Task: estimate the r2SCAN meta-GGA result for hexagonal NaSnP (P63mc).
Answer: high-frequency dielectric constant 8.89, lowest optical phonon frequency -14 cm⁻¹ and highest Γ-point phonon frequency including LO–TO splitting 325 cm⁻¹

Task: estimate the GGA-PBEsol result for cubic NaBaIrH6 (F-43m).
Answer: magnetic moment 0.00 μ_B/atom

Task: estimate the r²SCAN+rVV10 result for cubic CsCaBr3.
Answer: formation energy from the elements -2.25 eV/atom

Task: estimate the r2SCAN meta-GGA result for trigonal Li2PtZnGa2 (P-3m1).
Answer: magnetic moment 0.00 μ_B/atom

Measurements on GeS2 (Fdd2) find a density of 2.94 g/cm³ (orthorhombic, 287 K). Measurements on GeS2 (phase not stated) find a cohesive energy of 3.63 eV per atom (heats of formation).
Task: estimate the r²SCAN+rVV10 result for orthorhombic GeS2.
Answer: ρ 2.99 g cm⁻³, E_hull (compound itself excluded from the hull) 7 meV per atom and cohesion energy 3.80 eV/atom

Q: What does r2SCAN meta-GGA give for Lu2Cr2C3 (C2/m)?
A: The magnetic moment is 0.00 μ_B/atom.

Q: What does a learned potential, on a structure that the potential relaxed and DFT didn't give for Zr4Be4Si3C (P-6m2)?
A: The volume of the MLFF-optimized structure without DFT optimization is 13.32 Å^3/atom, the formation energy from a machine-learning potential on its own relaxed structure without DFT relaxation is -0.674 eV/atom and the ML-potential decomposition energy (negative if stable, structure relaxed by the potential and not by DFT) is 82 meV per atom.

Task: estimate the r2SCAN meta-GGA result for MgAl2O4 (R32).
Answer: calculated bandgap 3.71 eV

Task: estimate the r2SCAN meta-GGA result for KBeSb (P-6m2).
Answer: r2SCAN electronic dielectric constant 6.89

Task: estimate the r²SCAN+rVV10 result for L12 YPt3 (Pm-3m).
Answer: ρ 16.50 g cm⁻³, cohesion energy 6.73 eV/atom and total density of states (TDOS) at EF 0.714 per eV per atom

Q: What does GGA-PBEsol give for rock-salt InSe (Fm-3m)?
A: The e-ph-limited resistivity at 300 K, minimised over current direction is 36.19 μΩ cm, the ρ_max/ρ_min over crystal directions is 1.00, the Ziman resistivity ρe-ph at T = 77 K is 7.90 μΩ cm, the phonon-limited temperature coefficient of resistivity α (300 K) is 0.34 % per K, the Drude scattering time τ at 300 K is 2.9 fs and the DFT-PBEsol intraband plasma frequency is 6.79 eV.

Q: What does r2SCAN meta-GGA give for monoclinic KFeSe2 (C2/m)?
A: The volume is 28.9 Å^3/atom.